C20H2O10N20Se18 (P-1) by HSE06+D3 → magnetic moment 0.0 Bohr magnetons per atom
Ge3SiO8 (Cmmm) by DFT (r2SCAN) → crystallographic density D_x 5.81 g/cm³, energy relative to competing phases 50 meV/atom, cohesion energy 5.32 eV atom⁻¹